First-principles data

Formula & Space group & Method & Density [g/cm³] & Energy above competing phases [meV/atom] & Cohesive energy [eV/atom] \\
\hline
Ga2AlTe3 & C2/m & DFT (r2SCAN) & 4.66 & -1 & 3.14 \\
InSbTe3 & R3m & r²SCAN+rVV10 & 6.40 & 15 & 2.85 \\